First-principles data

Compound  Space group  Case  Functional  Remark  E_form [eV]
In6PAs3Sb2  P-4m2  neutral P interstitial, 24-atom cell, from the pure elements  HSE  doubtful: it includes the strain energy of another functional's geometry  2.36
Ti2SbTe2  No. 166  neutral Vac_{Te} center, 35-atom cell, chemical potentials of the pure elements  r²SCAN+D3(BJ)  -  2.82
Sr2Zn5Sn3  No. 99  neutral Sn_{Zn} center (next to 2 Sn and 2 Zn), 30-atom cell, chemical potentials of the pure elements  HSE  doubtful: it includes the strain energy of another functional's geometry  0.23
LaZnAsN  No. 186  neutral Vac_{N} center, 32-atom cell, chemical potentials of the pure elements  HSE  doubtful: it includes the strain energy of another functional's geometry  -2.16
La5AgS8  No. 82  neutral Vac_{S} center (site 2 of 2), 28-atom cell, chemical potentials of the pure elements  BLYP  doubtful: it includes the strain energy of another functional's geometry  2.56
MoPt2Ge3  No. 26  neutral Vac_{Ge} center (next to 2 Ge, 2 Mo and 4 Pt), 24-atom cell, chemical potentials of the pure elements  GGA-PBEsol  -  2.82
TaPt2  No. 71  neutral Vac_{Pt} center, 27-atom simulation cell, Ta-rich chemical potentials  WC  doubtful: it includes the strain energy of another functional's geometry  1.74
wurtzite-stannite Cu2MnSiS4  -  neutral Vac_{Mn} center, 32-atom cell, chemical potentials of the pure elements  GGA-PBEsol  -  1.27
TiRuNiAl  No. 216  neutral Al_{Ni} center, 32-atom cell, chemical potentials of the pure elements  mBEEF  doubtful: it includes the strain energy of another functional's geometry  0.75
HfPd5Al  P4/mmm  neutral Al-on-Pd antisite (11-fold site), 56-atom cell, from the pure elements  PET-MAD-S 1.6 (machine-learned potential)  -  0.44
TiSi4C5  No. 44  neutral Vac_{Ti} center, 50-atom cell, chemical potentials of the pure elements  r²SCAN  -  6.76
YGa6AlN8  No. 111  neutral Al_{i} center, 32-atom cell, chemical potentials of the pure elements  HSE  doubtful: it includes the strain energy of another functional's geometry  4.02
CuTi4InSe8  I-4m2  neutral Se vacancy (next to 1 In and 3 Ti), 28-atom cell, from the pure elements  BLYP  doubtful: it includes the strain energy of another functional's geometry  1.15
Fe2Co3Pt  No. 123  neutral Vac_{Co} center (14-fold site), 24-atom cell, chemical potentials of the pure elements  r²SCAN  -  2.23
TiNiSi-type YPdAl  -  neutral N_{i} center, 24-atom cell, chemical potentials of the pure elements  GGA-PBEsol  -  -1.08
RbKMgH4  I4mm  neutral K-on-Rb antisite, 63-atom cell, from the pure elements  r²SCAN  -  -0.08
Zr5TiZn4  No. 123  neutral Vac_{Ti} center, 40-atom cell, chemical potentials of the pure elements  HSE  doubtful: it includes the strain energy of another functional's geometry  2.11
Hf6CN5  No. 10  neutral O_{i} center, 24-atom cell, chemical potentials of the pure elements  LDA  doubtful: it includes the strain energy of another functional's geometry  -1.17
LaYZnAl  No. 216  neutral Al_{Y} center, 32-atom cell, chemical potentials of the pure elements  BLYP  doubtful: it includes the strain energy of another functional's geometry  0.43
ZnAl4O7  No. 15  neutral H_{i} center, 48-atom cell, chemical potentials of the pure elements  TM  doubtful: it includes the strain energy of another functional's geometry  2.58
NaLiBa2H6  P4/mmm  neutral Na vacancy, 40-atom cell, from the pure elements  r²SCAN  -  3.16
Ta2Pt9Ag  No. 123  neutral Vac_{Pt} center (site 1 of 4), 24-atom cell, chemical potentials of the pure elements  HSE  doubtful: it includes the strain energy of another functional's geometry  1.60
In5GaP4Sb2  No. 156  neutral Sb_{In} center (site 3 of 5), 36-atom cell, chemical potentials of the pure elements  r²SCAN+D3(BJ)  -  1.77
In6NAs5  Cm  neutral H interstitial, 36-atom cell, from the pure elements  r²SCAN+SOC  doubtful: it includes the strain energy of another functional's geometry  0.28